Q: What does HSE06 on r²SCAN geometries give for an In atom (bonded to 5 O; 3.79 Å from the defect) at an O vacancy holding one H (charge +1; as H on metal; the missing O was bonded to 2 Ga and 1 Zn; nearest metals Ga at 1.7 Å, Zn at 1.8 Å, Ga at 2.1 Å, Zn at 3.6 Å and In at 3.6 Å) in a-InGaZnO4 obtained at a quenching rate of 3 K ps⁻¹ (remark: such values missed their lab check, which had only other elements; a learned potential made the glass; includes a lasting rearrangement of the glass)?
A: The quadrupole coupling C_Q of ¹¹⁵In is 144 MHz.